DFT results

An O–Mg defect pair (O(P)–Mg(In)) in zinc-blende indium phosphide (No. 216) (charge 0, atom: O with 1 Mg at 2.09 Å and 3 In at 2.33 Å, part of the defect) was studied in HSE06 ΔSCF on r²SCAN geometries (remark: such values missed their lab check; one k-point can split like atoms by about 0.3 eV), where its O 1s core-level binding energy shift relative to substitutional O on the P site in charge state +1 equals -0.20 eV. Within LDA on PBEsol geometries, anti-site disordering in cubic cobalt monosilicide (CoSi) (No. 198) (chemical long-range order 0.90 (1 ordered, 0 random), spin-polarized from a ferromagnetic start) is found to have a magnetic moment magnitude averaged over atoms of 0.04 μB and a maximum magnitude of the on-site magnetic moment of 1.40 μB. Within r²SCAN+rVV10, the etch step (*O)3Si(OH) + HF(g) + NH3(g) → (*O)3SiF + H2O(g) + NH3(g) (HF replacing OH, with NH3 as the proton's relay) on α-quartz SiO2 (10-10) slab, vicinal silanol coverage 7.6 nm⁻² (in-plane cell area of 1.31 nm²) (remark: this method missed its lab check on barriers; a higher saddle may lie on the way; the saddle covers only a later part of the step; the saddle covers only part of the step) is found to have a ΔE‡_rev (adsorbed products → TS) of 0.59 eV. near-interfacial V_O in an amorphous HfO2/Al2O3 bilayer, both layers amorphous (depth in a-Al2O3 = 5.0 Å, relative to interface 1) was studied in HSE06 (remark: one site in one model; a metastable level; the defect moves or rebonds away from this site; includes a wider rearrangement of the stack; an unsure charge correction; a lower structure may be missing; this method missed its lab check), where its (+2/+1) charge transition level above the VBM of amorphous HfO2 equals 4.66 eV. Within DD-PBE0 on HSE06 geometries, a H–O defect pair (H(i)–O(N)) in cubic boron nitride (BN) (No. 216) (+1 charge state, S = 1/2, near-C3v symmetry) (remark: this charge is never the stable one) is found to have a spin population summed over all B atoms of 0.34 electrons, a spin population summed over all H atoms of 0.28 electrons, a spin population summed over all N atoms of 0.15 electrons and a spin population summed over all O atoms of 0.23 electrons. Within rev-vdW-DF2, 6-layer WSe2 stacked AbA CaC AbA CaC AbA BcB from the bottom up (site order: bottom to top, uppercase = anion) (remark: not checked against measurements) is found to have an average electrostatic potential at the atoms of layer 2 relative to those of layer 1 (layers numbered from the bottom) of 61.0 mV, an average electrostatic potential at the atoms of layer 3 relative to those of layer 2 (layers numbered from the bottom) of -50.3 mV, an average electrostatic potential at the atoms of layer 4 relative to those of layer 3 (layers numbered from the bottom) of 50.3 mV, an average electrostatic potential at the atoms of layer 5 relative to those of layer 4 (layers numbered from the bottom) of -52.4 mV and an average electrostatic potential at the atoms of layer 6 relative to those of layer 5 (layers numbered from the bottom) of -62.3 mV. Within r²SCAN with HSE06 band edges, Ca on Pb's site in tetragonal PbTiO3 (P4mm) (with the pure elements as reservoirs) (remark: not checked against measurements) is found to have a formation energy for EF in the middle of the band gap of -4.30 eV and a thermodynamically stable charge state at EF = E_VBM + Eg/2 of 0.00 e. Within HISS, an O vacancy near the interface of GeO2 on Ge(001) (0.6 Å into the amorphous GeO2 from interface 1, total charge 0, reaction: among the atoms of Ge-Ge + NH3, a step that breaks N-H and forms Ge-H) (remark: one path at one site in one model; an end point may not be fully relaxed; the path dips below its start; not checked against measurements) is found to have an initial-state energy relative to the isolated neutral site and gas-phase NH3 of -0.32 eV. a bilayer of α-In2Se3-type Al2Se3 (fourfold side down) in AbBcA CbBaC stacking (site order: bottom to top, uppercase = anion) was studied in rev-vdW-DF2 (remark: not checked against measurements; rough, as the gap is nearly or fully closed; sensitive to the choice of valence shells), where its E − E(AbBcA BaAcB) equals 1.91 meV per unit cell and its interlayer gap Δz between the interfacial atomic planes equals 3.260 angstrom. Within r²SCAN, an O vacancy near the interface of ZrO2/SiO2 on Si(001) (2.3 Å into the amorphous SiO2 from interface 3, the second interface of SiO2 with ZrO2, at a site bonded to 2 Si, Fermi level at the VBM of Si, against O2 molecules) (remark: one site in one model; not checked against measurements) is found to have an E^f (q = 0) of 5.77 eV. Within RPBE on rescaled rev-vdW-DF2 geometries, Ta on one N site 0.8 Å below the N-terminated ε-TaN(10-11) surface (tantalum relaxes away from the ideal site) (remark: the same calculation in rev-vdW-DF2 missed its lab check on pure metals) is found to have an E_subst(Ta_N) relative to Ta(s) and NH3(g) − 3/2 H2 of 2.55 eV. the dissociation of BHOC(CF3)(CHC(CF3)(O))* into hfac* and BH* on the Ir(100) surface (hfac: hexafluoroacetylacetonate) was studied in RPBE//rev-vdW-DF2, where its forward barrier Ea,fwd, referenced to the adsorbed reactant equals 0.65 eV. Within r²SCAN, a Si vacancy near the interface of Si3N4 on Si(001) (9.3 Å into the Si from interface 1, at a site bonded to 4 Si, Fermi level at the VBM of Si, against Si) (remark: one site in one model; the defect moves or rebonds away from this site; not checked against measurements) is found to have an E^f (q = -1) of 4.29 eV. Within HSE06 on r²SCAN geometries, a Zn atom (neighbours O at 1.82, 1.87 and 2.02 Å; nearest metal Ga at 2.86 Å; 2.08 Å from the defect) at an O vacancy with one H 2.4 Å away (charge 0; as H on metal; the missing O was bonded to 1 Ga and 3 Zn; the metals nearest to the vacant site are Ga at 1.7 Å, Zn at 2.1 Å, Zn at 2.1 Å, Zn at 2.5 Å and Ga at 3.2 Å) in amorphous Ga-Zn-O with Ga:Zn = 1:5 (remark: a learned potential made the glass; this form is never the stable one in HSE06) is found to have a s-projected atomic spin population (PAW sphere) of -0.001 electrons, an on-site p spin magnetisation within the PAW radius of 0.010 electrons and an on-site d spin population (PAW sphere) of 0.012 electrons. The etch step *InCl + HCl(g) → *InCl-Cl + H (on 1 As) (HCl splitting its H-Cl bond; once the site has reacted with 1 HCl) on uncovered In0.5Ga0.5As (110) crystal face (in-plane cell area of 1.46 nm²) was studied in RPBE//r²SCAN+rVV10 (remark: not checked against measurements; a higher saddle may lie on the way; other bonds change too; the alloy is an ordered stand-in; the product isn't quite the equation's; the saddle covers only a later part of the step; the saddle covers only part of the step), where its activation energy of the reverse reaction equals 0.55 eV. Within r²SCAN, orthorhombic titanium disilicide (TiSi2) (No. 63) (C49-type, a < c < b, sheared along [001] on (010), with the other five stress components relaxed) is found to have a Cauchy shear stress τ under 18.5% shear deformation of 16.4 GPa, a Cauchy shear stress τ under 19.2% shear deformation of 16.4 GPa, a Cauchy shear stress τ under 20.1% shear deformation of 16.2 GPa and a Cauchy shear stress τ under 21% shear deformation of 15.6 GPa. Within harmonic transition-state theory on optB88-vdW//rev-vdW-DF2, the reaction SiH3CH3* → CH3* + SiH3* on Ni-terminated δ-Ni2Si(100) (axes b < a < c) precovered with 5.7 CO per nm² (1.05 nm² cell) (remark: the same calculation in rev-vdW-DF2 missed its lab check on clean surfaces' barriers; the layer rearranges into a higher form than its reference, and a lower one may exist; only an estimate, as no saddle converged) is found to have a log10(k1/s⁻¹), forward step, T = 200 °C of -8.0, a log10(k1/s⁻¹), forward step, T = 300 °C of -4.5, a log10(k1/s⁻¹), forward step, T = 400 °C of -2.0, a log₁₀(k_−1/s⁻¹), reverse step, per site with θ = 1 for each reacting adsorbate, T = 300 °C of -0.7 and a base-10 logarithm of the reaction probability per incident gas molecule at 300 °C, if not blocked by the layer of -9.8. aqueous Si–Si hydrolysis of the silicon model cluster Si(SiH3)(OH)2–SiH3 (associative pathway in pure water, 6 extra explicit H2O) was studied in ωB97M-V/SMD//B3LYP-D4 (remark: this method missed its lab check), where its gas-phase electronic term ΔE‡_gas of the Gibbs energy of activation at 25 °C equals 38.6 kJ/mol, its continuum solvation component of the Gibbs free energy barrier at 25 °C equals -11.9 kJ/mol, its zero-point energy contribution to the Gibbs free energy of activation at 25 °C equals 5.0 kJ/mol, its thermal contribution to the activation enthalpy (excluding zero-point energy) at 25 °C equals -3.9 kJ/mol and its entropic component of the activation free energy (−TΔS, 25 °C) equals 55.1 kJ/mol. Within r²SCAN+rVV10//rev-vdW-DF2, the reaction Ni(Me-amd)* → Ni* + Me-amd* on Al-terminated Ni2Al3(10-11) (Me-amd: N,N'-dimethylacetamidinate) (remark: the same calculation in rev-vdW-DF2 missed its lab check) is found to have a forward barrier Ea,fwd, referenced to the adsorbed reactant of 0.73 eV. Within rev-vdW-DF2, the band of the O-H stretch of hydrogen-bonded OH bonded to two Hf (the lower in wavenumber of 2 such; one mode per cell) at the reacting site after the step O-H* + MoO2Cl2 → O-MoO2Cl* + HCl on amorphous HfO2 with a surface OH density of 6.7 nm⁻² (simulation cell of 1.2 nm²) (remark: such values missed their lab check in r2SCAN+rVV10; one small patch, and a learned potential made the glass; the product may have lower forms) is found to have a harmonic frequency ω of 3419 cm-1. Within LAK ΔSCF on r²SCAN geometries, a Ga atom (with a share of the trapped electrons; neighbours O at 1.89, 1.93 and 1.94 Å; nearest metal Zn at 2.36 Å; 2.61 Å from the defect) at interstitial H (charge -1; as a hydroxyl; nearest metals Zn at 2.4 Å, Ga at 2.4 Å, Ga at 2.6 Å, Ga at 2.8 Å and Zn at 3.1 Å) in a-In–Ga–Zn–O with cation ratio In:Ga:Zn = 1:3:6 (remark: not checked against measurements; a learned potential made the glass; metals trap two of the electrons, and in HSE06 such forms are almost never as stable as charge +1; without the cell's charged background, about 0.2 eV higher per unit of positive charge) is found to have a ΔBE(Ga 2p) relative to the Ga mean in the defect-free film of -0.60 eV. the aqueous cleavage of the B-O bond of [B(OH)F2-OSiH3]⁻ (a cluster model of borosilicate glass) by HF with H3O⁺ (+3 explicit H2O, [etchant] = 1 mol/L, preassociated, dissociative) was studied in LC-ωPBE-D3(BJ)/SMD//B3LYP-D4 (remark: this method missed its lab check), where its Gibbs free energy of the reactant complex relative to the separated reactants at 25 °C equals -9.0 kJ/mol and its G_rel of the product complex (25 °C, reference: infinitely separated reactants) equals -20.4 kJ/mol. Within PBEsol ΔSCF on r²SCAN+rVV10 geometries, a C atom (in C4H11NSi; bonded to 2 H, N and C) of reacted SiH3(NEt2) (split into C4H11NSi (on Mo) and 2 × H (on Mo)) on pristine molybdenum (110) substrate (surface concentration Γ = 0.89 nm⁻²) (remark: its lab check passed, but had no case like this; other products may be lower) is found to have a C 1s core-level binding energy (CLBE, Fermi-level reference, aligned to one measured peak) of 285.83 eV. Within ωB97X-D3(BJ), an intermediate of the gas-phase ligand exchange W(CH3)F5 + Al(CH3)3 → W(CH3)2F4 + Al(CH3)2F (singlet, with both the old and the new bonds) is found to have a molar entropy at 298 K and 1 bar referenced to the isolated reactants of -201.9 J/(mol K) and a Hirshfeld group charge Q of the atoms originating from the first reactant of -0.16 e.